Simulation summary

| Crystal | System | Method | Remark | Energy change from the stoichiometric interface (relative to F2 at 0 K, uncorrected) [eV per F added] |
|---|---|---|---|---|
| wurtzite Al0.67Sc0.33N(0001) thin-film capacitor with its top and bottom Al(111) electrodes shorted together | 8 cation planes thick, ordered alloy with zigzag chains of the rarer cation, fcc Al strained to fit the film, abrupt single-domain model, with 1/3 F added for each outermost cation at its top interface, polarized away from the top interface | LDA on r2SCAN+rVV10 geometries | not checked against measurements; an electrode reconstructed; an electrode reconstructed in the reference capacitor; includes any change in the interface's reconstruction | -3.93 |
| zero-bias junction of FE Hf0.5Zr0.5O2(001) (Pca2_1) with Ti-terminated TiN(111) on both sides | ordered-alloy film of 8 cation layers, rocksalt TiN strained to the film lattice, monodomain with sharp interfaces, P relative to cubic fluorite, 1/2 F added per outermost cation at the top interface, P directed away from the top electrode | r2SCAN+rVV10 | not checked against measurements; the reference film became distorted at an interface; includes any change in the interface's reconstruction | -4.84 |
| (111)-oriented polar orthorhombic Hf0.5Zr0.5O2 (space group Pca2_1) between short-circuited (0001)-oriented ruthenium electrodes | 6-cation-layer ordered-alloy film, hcp Ru coherently strained to it, single domain, abrupt interfaces, cubic fluorite as the polarization reference, 1/2 F added at the top contact per cation of the outermost layer, polarized downward | PBEsol on r2SCAN+rVV10 geometries | not checked against measurements; includes any change in the interface's reconstruction | -3.04 |
| (001)-oriented polar orthorhombic Hf0.5Zr0.5O2 (space group Pca2_1) between short-circuited (110)-oriented molybdenum electrodes | t = 8 cation layers, ordered alloy, bcc Mo strained to film, monodomain, abrupt interfaces, P = 0 for cubic fluorite, +1/2 F per outermost cation at top interface, P up (toward top) | PBEsol with a finer k-mesh on r2SCAN+rVV10 geometries | not checked against measurements; includes any change in the interface's reconstruction | -4.07 |